First-principles data

LaCu4In in Cmmm was studied in PET-OMat-S (machine-learned potential) (remark: without LO-TO splitting), where its highest-frequency Γ mode without LO–TO splitting equals 216 cm^-1.
Ge6SnSSe6 in R3m was studied in r2SCAN-L (remark: doubtful: it includes the strain energy of another functional's geometry), where its enthalpy of formation equals -0.19 eV atom⁻¹.
Within rev-vdW-DF2, H5NCl2 in Imm2 is found to have a B_0 of 16 GPa.
Within r2SCAN, Hf2SSeTe2 in Pmm2 (at a pressure of 1 GPa) is found to have a unit cell dimension a of 3.799 Å, a b-axis lattice constant of 12.16 Å, a lattice parameter c of 7.373 Å, a volumetric mass density of 7.051 g/cm3, an average distance from each atom to its closest neighbor of 2.615 Å and a shortest center-to-vertex distance in the Se coordination polyhedron of 2.512 Å.